At the PBEsol on HSE06 geometries level, the indium-scandium pair (In_Hf–Sc_Hf) in m-hafnium oxide (charge -1, spin 1/2, about C1 symmetry, nucleus: Sc with 7 O at 2.09 to 2.26 Å, part of the defect, 2.1 Å from the atom with the most spin) (remark: a lower, rearranged state exists) shows a site spin magnetisation (Voronoi-cell integration) of -0.011 electrons.
According to r²SCAN on HSE06 geometries, a magnesium atom occupying a silicon lattice site (Mg_Si) in 3C-silicon carbide (3C polytype, charge 0, spin 1, about C3v symmetry, nucleus: C with 4 Si at 1.88 to 1.89 Å, 2.92 Å from the atom with the most spin, mean of 3 alike) has a site spin magnetisation (Voronoi-cell integration) of 0.038 electrons.
At the DD-PBE0 on HSE06 geometries level, the gallium-cobalt pair (Ga_Si–Co_i) in silicon-I (charge 0, spin 1, about C3v symmetry, nucleus: Si with 4 Si at 2.34 to 2.39 Å and 1 Co at 2.45 Å, 2.45 Å from the atom with the most spin, mean of 3 alike) shows a site spin magnetisation (Voronoi-cell integration) of 0.026 electrons.